formula, space group, method, result
Sc8Ta, I4/mmm, r²SCAN, formation energy 0.12 eV/atom
barium aluminum germanide Ba2Al2Ge3, "C2/m, no. 12", r²SCAN, interband ε2 (3 eV) 16; interband ε2 (5 eV) 7.9
PbPtPuO6, P-31c, r²SCAN, magnetic moment 0.00 μB/atom
barium tantalum niobium sulfide BaTaNbS6, "P3, no. 143", r2SCAN+rVV10, electron mass (in the ab plane) 1.3 m_e; electron mass (along c) 1.8 m_e
ordered Zr0.75Ti0.25, "Cmcm, no. 63", r²SCAN, mean Bader basin volume (Zr) 23.4 Å³; mean Bader basin volume (Ti) 17.9 Å³
Mg4Zn3, I4/mmm, r²SCAN, states at the Fermi level 0.30 per eV per atom
Li2CoCr2O6, C2/m, HSE06, sizes of the largest moments within atomic spheres (Cr) 2.11 μB
Ba6Si2Bi, "Immm, no. 71", r²SCAN, volume 41.9 Å³/atom
Na2MnUSe4, P2/m, HSE06, calculated least direct gap 2.15 eV
ZnSrAsH, "P3m1, no. 156", r²SCAN, electron mass (in the ab plane) 0.16 m_e; electron mass (along c) 1.2 m_e
Ti-Ir-Cu compound Ti4Ir5Cu, "P4/mmm, no. 123", r²SCAN, unscreened plasma energy of free electrons 3.88 eV; least unscreened plasma energy over polarisations 1.05 eV; lowest plasmon 11.68 eV; sunlight absorbed by an opaque piece 44 %; daylight through a 10 nm film 16 %; width of hyperbolic range 0.00 eV
Gd3Al5O12 (gadolinium aluminium garnet), "Ia-3d, no. 230", r²SCAN, mean Bader basin volume (Gd) 13.6 Å³; mean Bader basin volume (Al) 3.4 Å³; mean Bader basin volume (O) 13.7 Å³
Ba2Bi, P4/nmm, r2SCAN+rVV10, "electrons per atom (filled shells, Ba 5p) 6.0; band centre from the valence band top (filled shells, Ba 5p) -14.29 eV; electrons per atom (filled shells, Bi 6s) 1.9; band centre from the valence band top (filled shells, Bi 6s) -10.14 eV; electrons per atom (filled shells, Bi 6p) 4.9; band centre from the valence band top (filled shells, Bi 6p) -1.69 eV"
Sr-Mg-Pt compound SrMg2Pt, "Cmcm, no. 63", r²SCAN, states at the Fermi level 0.54 per eV per atom
FeTi2P3O12, "R-3c, no. 167", r2SCAN+U shifted to the HSE06 gap, refractive index at long wavelengths 2.78; electronic permittivity 7.73; refractive index at 589 nm 1.77; birefringence at long wavelengths 2.132; birefringence at 589 nm 0.315; onset of direct absorption at 1 per μm 0.51 eV
HfIn2, Cmcm, r²SCAN, reflectance (450 nm) 57 %; reflectance (550 nm) 55 %; reflectance (633 nm) 53 %; reflectance (650 nm) 53 %